DFT results

Formula & Space group & Functional & Result & observed \\
\hline
AgCd & I4/mcm & r²SCAN & crystallographic density Dx 9.47 g/cm^3; E_compound − E_competing phases 57 meV per atom; E_coh per atom 1.98 eV/atom; electronic density of states at the Fermi level N(EF) 0.27 per eV per atom & - \\
Na2TiO3 & I4_122 & r²SCAN & crystallographic density Dx 2.79 g/cm^3; E_coh per atom 4.96 eV/atom & Na2TiO3 (phase not stated): density = 3.19 g/cm³ \\
HgMn2Te2 & I4/mmm & r²SCAN+rVV10 & crystallographic density Dx 6.44 g/cm^3; E_coh per atom 2.94 eV/atom & - \\
tetragonal SrCuO2 & - & PBE & crystallographic density Dx 5.60 g/cm^3; E_coh per atom 4.55 eV/atom; electronic density of states at the Fermi level N(EF) 0.18 per eV per atom & SrCuO2 (Cmcm): density = 5.32 g/cm³ (single crystal, X-ray density) \\
ThSnPo & P4/nmm & r²SCAN+rVV10 & crystallographic density Dx 10.01 g/cm^3; E_coh per atom 5.06 eV/atom; electronic density of states at the Fermi level N(EF) 0.188 per eV per atom & - \\
MnIrAs & P2_1/m & r²SCAN & crystallographic density Dx 11.21 g/cm^3; E_coh per atom 4.69 eV/atom; electronic density of states at the Fermi level N(EF) 0.414 per eV per atom & - \\
Ca2PdPt2Be & P21/m & r²SCAN & crystallographic density Dx 8.79 g/cm^3; E_compound − E_competing phases 109 meV per atom; E_coh per atom 4.67 eV/atom; electronic density of states at the Fermi level N(EF) 0.41 per eV per atom & - \\
RhOF3 & P4_2/mnm & r²SCAN+rVV10 & crystallographic density Dx 4.93 g/cm^3; E_coh per atom 3.54 eV/atom & - \\